formula, symmetry, system, theory, cell volume per atom [Å³/atom]
In2NiRh, "P4/mmm, tetragonal", -, PBEsol, 15.7
ordered Na0.5K0.5In0.5Ga0.5F3, "F-43m, cubic", -, r²SCAN+D3(BJ)-ATM, 14.2
Al2STe2, "Imm2, orthorhombic", -, r2SCAN, 29.7
AsAuSi, "R3m, rhombohedral", [11-20] axis strained uniaxially by -3%, PET-OMAD-S (machine-learned potential), 21.7